{"formula": "amorphous InGaZnO4 of low density (4.75 g/cm³)", "case": "Ga atom (with a share of the trapped electrons; neighbours O at 1.82, 1.88 and 1.90 Å; nearest metal Zn at 2.59 Å; 1.62 Å from the defect) at an O vacancy (charge 0; the missing O was bonded to 2 Ga and 1 Zn; nearest metals Zn at 1.3 Å, Ga at 1.6 Å, Ga at 1.7 Å, Ga at 3.5 Å and In at 3.8 Å)", "xc": "r2SCAN", "remark": "such values missed their lab check; a learned potential made the glass", "C_Q (e²qQ/h) of ⁷¹Ga [MHz]": -11.6, "electric-field-gradient (EFG) asymmetry η": 0.50}
{"formula": "Ga2O3 in the amorphous phase", "case": "Ga atom (bonded to 4 O; to 5 O without the defect; 3.86 Å from the defect) at an O vacancy (charge 0; the missing O was bonded to 3 Ga; nearest metals Ga at 1.2 Å, Ga at 1.9 Å, Ga at 2.5 Å, Ga at 3.3 Å and Ga at 3.4 Å)", "xc": "LAK on r²SCAN geometries", "remark": "such values missed their lab check; a learned potential made the glass; includes a lasting rearrangement of the glass", "C_Q (e²qQ/h) of ⁷¹Ga [MHz]": -26.7}
{"formula": "amorphous Ga-Zn oxide (Ga:Zn = 5:1)", "case": "Ga atom (with a share of the trapped electrons; neighbours O at 1.92, 1.92 and 1.93 Å; H at 2.15 Å; nearest metal Ga at 2.44 Å; 1.54 Å from the defect) at an O vacancy holding one H (charge -1; as H on metal; the missing O was bonded to 3 Ga; nearest metals Ga at 1.5 Å, Ga at 1.7 Å, Ga at 1.9 Å, Ga at 3.3 Å and Ga at 3.5 Å)", "xc": "HSE06 on r²SCAN geometries", "remark": "such values missed their lab check; a learned potential made the glass; metals trap two of the electrons, and in HSE06 such forms are almost never as stable as charge +1", "C_Q (e²qQ/h) of ⁷¹Ga [MHz]": -31.7, "electric-field-gradient (EFG) asymmetry η": 0.09}
{"formula": "amorphous InGaZnO_x (In/Ga/Zn molar ratio 1/4/1)", "case": "Ga atom (bonded to 4 O; 2.84 Å from the defect) at an O vacancy holding one H (charge +1; as H on metal; the missing O was bonded to 3 Ga; nearest metals Ga at 1.8 Å, Ga at 2.0 Å, Ga at 2.1 Å, Ga at 2.8 Å and Ga at 3.4 Å)", "xc": "r2SCAN", "remark": "such values missed their lab check; a learned potential made the glass", "C_Q (e²qQ/h) of ⁷¹Ga [MHz]": -15.4, "electric-field-gradient (EFG) asymmetry η": 0.11}
{"formula": "amorphous In-Ga mixed oxide with a molar In-to-Ga ratio of 1:1", "case": "Ga atom (neighbours O at 1.89, 1.93, 1.95, 2.07 and 2.31 Å; H at 1.70 Å; nearest metal In at 3.21 Å; 1.7 Å from the defect) at interstitial H (charge -1; as H on metal; nearest metals Ga at 1.7 Å, In at 2.0 Å, Ga at 2.7 Å, In at 3.3 Å and In at 3.3 Å)", "xc": "LAK on r²SCAN geometries", "remark": "such values missed their lab check; a learned potential made the glass; usually not the lowest form at this charge; the sign means little, as η is near 1", "C_Q (e²qQ/h) of ⁷¹Ga [MHz]": -18.1, "electric-field-gradient (EFG) asymmetry η": 0.91}
{"formula": "amorphous In-Ga-Zn oxide (In:Ga:Zn = 1:3:2)", "case": "Ga atom (bonded to 5 O at 1.85 to 2.03 Å), defect-free, quenched sample 7", "xc": "LAK on r²SCAN geometries", "remark": "such values missed their lab check; a learned potential made the glass", "C_Q (e²qQ/h) of ⁷¹Ga [MHz]": 5.1}
{"formula": "amorphous In-Ga-Zn oxide (In:Ga:Zn = 2:2:1)", "case": "Ga atom (bonded to 4 O; 3.79 Å from the defect) at interstitial H (charge +1; as a hydroxyl; nearest metals Ga at 2.4 Å, Ga at 2.4 Å, In at 2.9 Å, In at 3.1 Å and Ga at 3.1 Å)", "xc": "r2SCAN", "remark": "such values missed their lab check; a learned potential made the glass", "C_Q (e²qQ/h) of ⁷¹Ga [MHz]": 11.8, "electric-field-gradient (EFG) asymmetry η": 0.81}
{"formula": "amorphous In-Ga-Zn oxide (In:Ga:Zn = 1:2:1)", "case": "Ga atom (bonded to 4 O at 1.82 to 1.87 Å) (the lower in coupling of 2 such), defect-free, quenched sample 4", "xc": "HSE06 on r²SCAN geometries", "remark": "such values missed their lab check; a learned potential made the glass", "C_Q (e²qQ/h) of ⁷¹Ga [MHz]": -18.3}
{"formula": "amorphous In-Ga mixed oxide with a molar In-to-Ga ratio of 1:5", "case": "Ga atom (bonded to 4 O; 2.83 Å from the defect) at an O vacancy holding two H (charge 0; as two H on metals; the missing O was bonded to 1 In and 3 Ga; nearest metals Ga at 2.1 Å, Ga at 2.1 Å, In at 2.3 Å, Ga at 2.8 Å and In at 3.5 Å)", "xc": "HSE06 on r²SCAN geometries", "remark": "such values missed their lab check; a learned potential made the glass", "C_Q (e²qQ/h) of ⁷¹Ga [MHz]": 15.8}
{"formula": "amorphous In-Ga-Zn oxide (In:Ga:Zn = 3:2:1)", "case": "Ga atom (neighbours O at 1.85, 1.85 and 1.89 Å; H at 1.60 Å; nearest metal Ga at 3.03 Å; 1.6 Å from the defect) at an O vacancy holding one H (charge +1; as H on metal; the missing O was bonded to 2 In, 1 Ga and 1 Zn; nearest metals Ga at 1.9 Å, Zn at 2.5 Å, In at 2.7 Å, In at 3.1 Å and In at 3.6 Å)", "xc": "LAK on r²SCAN geometries", "remark": "such values missed their lab check; a learned potential made the glass", "C_Q (e²qQ/h) of ⁷¹Ga [MHz]": 22.2, "electric-field-gradient (EFG) asymmetry η": 0.21}
{"formula": "amorphous In-Ga-Zn oxide (In:Ga:Zn = 2:1:1)", "case": "Ga atom (bonded to 4 O; 2.51 Å from the defect) at interstitial H (charge +1; as a hydroxyl; nearest metals Ga at 2.5 Å, In at 2.6 Å, In at 2.6 Å, Zn at 2.8 Å and In at 2.9 Å)", "xc": "LAK on r²SCAN geometries", "remark": "such values missed their lab check; a learned potential made the glass; the sign means little, as η is near 1", "C_Q (e²qQ/h) of ⁷¹Ga [MHz]": -18.3}
{"formula": "amorphous Ga-Zn mixed oxide with a molar Ga-to-Zn ratio of 2:1", "case": "Ga atom (bonded to 4 O at 1.81 to 1.91 Å) (the higher in coupling of 2 such), defect-free, melt-quenched sample 2", "xc": "r2SCAN", "remark": "such values missed their lab check; a learned potential made the glass", "C_Q (e²qQ/h) of ⁷¹Ga [MHz]": 27.8, "electric-field-gradient (EFG) asymmetry η": 0.26}